Computed values

SrCoHgGa2 in P4/mmm | r²SCAN | crystal density 7.558 g/cm^3 | avg. NN distance rNN 2.534 angstrom | unit cell dimension a 4.590 angstrom | lattice constant c 5.075 angstrom | average distance from the Hg site to its 2 nearest neighbors 2.538 angstrom
Ni3Se4 in Fd-3m | PBEsol+DMFT | largest long-lived d-shell local moment in the paramagnetic state 0.118 μ_B | maximum instantaneous local moment of a d shell 1.091 μ_B | effective mass enhancement 1.294